DFT results

crystal, symmetry, case, method, remark, result, measured
Au, -, "(111) facet, 14.1 Å thick film", PBEsol+D3(BJ), doubtful: it includes the strain energy of another functional's geometry, surface energy 1.76 J/m2, "Au (fcc, Fm-3m): mean surface energy = 1.4 J/m² (solid surface tension)"
Ba2ZrSnO6, P4/mmm, "Sr substituting for Ba, 1 in 6", PET-OMat-S (machine-learned potential), -, substitution energy 0.07 eV, -
Cs6O2ICl, "P-6m2, no. 187", "(11-20) facet, 12.2 Å thick film", SCAN, -, electron affinity 0.71 eV, -
Al3PAsSb, "P3m1, no. 156", "neutral point defect V(Al) (next to 1 As and 3 Sb), relative to the pure elements, supercell of 24 atoms", r2SCAN meta-GGA, doubtful, defect formation energy 2.41 eV, -
half-Heusler LiZnAs, "F-43m, no. 216", -, BLYP, -, shear modulus (Hill average) 34.80 GPa; Young's modulus (Hill average) 83.48 GPa; elastic constant C11 89.50 GPa; elastic constant C12 24.65 GPa; elastic constant C44 36.48 GPa; Poisson's ratio (Hill average) 0.199, -
NbSnS4, "C2/m, no. 12", -, PET-OMat-S (machine-learned potential), doubtful: it includes the strain energy of another functional's geometry, energy of formation -0.61 eV/atom, -
WMoSTeSe2, "Pm, no. 6", -, PBE+D3(BJ), -, hole mass (harmonic mean over directions) 0.988 m_e; energy of mixing from WMoSSe3 and WMoSTe3 in the Pmn21 structure 1.165 meV/atom, -
diamond (C), -, "(110) facet, 13.8 Å film with H-terminated surfaces", DFT-LDA, -, ionization energy 3.19 eV, -
InTe, -, two-dimensional crystal, HSE06 hybrid DFT, -, electron affinity 3.46 eV, -
CoNiAl2, "Pmma, no. 51", "(100) facet, 6.1 Å thick film", GGA-PBE, -, work function 5.02 eV, -
WGeSn, "C2/m, no. 12", -, GGA-PBEsol, -, shortest distance between two atoms 2.667 Å, -
TaSiC2, "P63mc, no. 186", "(10-10) facet, 13.9 Å thick film", GGA-PBE, -, surface energy 1.49 J/m2, -